Simulation summary

r²SCAN ΔSCF run on amorphous SiO2 sandwiched between TiN(001) electrodes with 1.7 additional O atoms/nm², Si atom (bonded to 2 O at 1.66 to 1.75 Å, 1 N at 1.90 Å and 1 Ti at 2.57 Å; 3.4 Å from the defect's centre; 2.0 Å into the amorphous SiO2 from the electrode's outer plane) at F on O's site (2.0 Å into the amorphous SiO2 from the electrode's outer plane) in a stack (remark: atoms' shifts narrowly missed their lab check; one small model of the interface; the oxide's binding energies are probably too high) finished: Si 2p XPS peak position in binding energy (EF = 0, calibrated to one measured peak) = 101.49 eV
PBEsol on HSE06 geometries run on rutile O2Sn (#136), Ca on the Sn site, charge +1, spin 3/2, about Cs symmetry, nucleus: O with 3 Sn at 2.04 to 2.12 Å, 2.8 Å from the atom with the most spin, mean of 2 alike (remark: the ground state is unsure; not a gapped ground state in this method) finished: ¹⁷O isotropic hyperfine coupling constant = -1.18 MHz, uniaxial hyperfine constant b of the oxygen-17 nucleus (A∥ = a + 2b) = 2.52 MHz, ¹⁷O NQCC = 5.43 MHz, spin density integrated over the atom's Voronoi cell = 0.091 electrons
PBEsol (partly with r²SCAN force constants) + T-matrix and Boltzmann transport run on ZnInGaO4 (R3m), Co on Ga's site, ordered model, neutral, 2 unpaired electrons, 1e20 defects/cm³ (remark: the same calculation in r2SCAN missed its lab check; leaves out scattering by the defect's spin or reorientation; the real, disordered material conducts heat much less well) finished: average phonon-defect relaxation rate 1/τ at 1.5 THz, mass mismatch only = 0.014 ns⁻¹
BEEF-vdW on rev-vdW-DF2 geometries run on bare Ti(0001), ordered monolayer of the phosphonic acid C18H39O3P (R-PO(OH)2 → RPO3H* + ½ H2, R = octadecyl), 3.85 molecules per nm², 2 per cell (remark: not checked against measurements; r2SCAN+rVV10's magnetism here may be an artefact) finished: bare-substrate work function = 4.53 eV
PBEsol on r²SCAN+rVV10 geometries run on Pca2_1 HfO2 (011) slab in vacuum (8 cation layers), bulk P ∥ c, 1 × [substitutional N_O on the +P face, H⁺(ads) on the −P face] per 37 Å² cell (remark: not checked against measurements; the bare film is only metastable) finished: ΔE_rxn per surface charge pair for bare slab + NH3 → modified slab + H2O = 0.221 eV
harmonic transition-state theory on RPBE//rev-vdW-DF2 run on formation of surface-bound cyclopentadiene (C5H6) and H from adsorbed cyclo[CH2CH2CHCHCH] on the Si termination of Mo5Si3(110) finished: log10(kf/s⁻¹) at 200 °C = 6.5, log10(kf/s⁻¹) at 300 °C = 7.6, log10(kf/s⁻¹) at 400 °C = 8.3, log10 of the reverse rate coefficient in s⁻¹ per surface site at 300 °C, for unit coverages of the reacting species = 5.3
r2SCAN meta-GGA run on cubic Ni3Si (#221), interstitial vanadium diffusion finished: q_Bader(V) at the transition state = 0.91 e, magnetic moment of V at the transition state = 0.65 μ_B, relaxation volume ΔV_rel at the transition state = 23.7 Å3, nearest vanadium-nickel distance at the transition state = 2.02 Å, nearest vanadium-silicon distance at the transition state = 2.33 Å
r2SCAN meta-GGA run on amorphous indium gallium oxide with an atomic In:Ga ratio of 1:2, Ga atom (with a share of the trapped electrons; neighbours O at 1.88, 1.88 and 1.93 Å; nearest metal Ga at 2.78 Å; 1.5 Å from the defect) at an O vacancy (charge 0; the missing O was bonded to 2 In and 2 Ga; nearest metals Ga at 1.5 Å, In at 1.8 Å, In at 2.2 Å, Ga at 2.5 Å and Ga at 3.7 Å) (remark: a learned potential made the glass) finished: change in s-orbital occupation in the atomic sphere relative to the same atom in the defect-free structure = 0.09
ωB97X-D3(BJ) run on gaseous Sb(tBu)Cl2, name: (tert-butyl)dichloroantimony finished: Hirshfeld charge of the antimony atom = 0.41 e, Hirshfeld partial charge of the t-Bu group = -0.03 e, q_Hirshfeld per Cl atom = -0.19 e
r2SCAN meta-GGA run on amorphous phase of In-Ga-Zn-O with 2:1:3 cation stoichiometry, Zn atom (bonded to 4 O; 3.24 Å from the defect) at an O vacancy holding one H (charge +1; as H on metal; the missing O was bonded to 2 In, 1 Ga and 1 Zn; nearest metals Ga at 1.7 Å, In at 2.2 Å, In at 2.5 Å, Zn at 2.5 Å and Ga at 3.2 Å) (remark: not checked against measurements; a learned potential made the glass; without the cell's charged background, about 0.2 eV higher per unit of positive charge; with the core hole its sign may differ) finished: initial-state chemical shift of the Zn 1s binding energy from its mean in the defect-free film = 0.52 eV, initial-state ΔBE(Zn 1s) vs. the same atom without the defect = 0.05 eV
HSE06 on r²SCAN+rVV10 geometries run on antipolar orthorhombic (Pbca) HfO2 with Gd on 6.25% of the cation sites and compensating vacancies on 1.56% of the O sites, clamped to the polar phase's (001) plane at +3% biaxial strain, in its own lowest orientation, one quasi-random Hf30Gd2O63 cell (remark: not checked against measurements) finished: ΔE vs. polar Pca21 film = -14.0 meV per formula unit
LAK on r²SCAN geometries run on amorphous gallium zinc oxide with an atomic Ga:Zn ratio of 1:1, O atom (bonded to 2 Ga and 1 Zn; 3.75 Å from the defect) at an O vacancy holding one H (charge -1; as H on metal; the missing O was bonded to 2 Ga and 1 Zn; nearest metals Ga at 1.4 Å, Ga at 2.0 Å, Zn at 2.0 Å, Ga at 3.3 Å and Ga at 3.5 Å) (remark: such values missed their lab check; a learned potential made the glass; metals trap two of the electrons; includes a lasting rearrangement of the glass) finished: ¹⁷O quadrupolar coupling constant C_Q = 5.04 MHz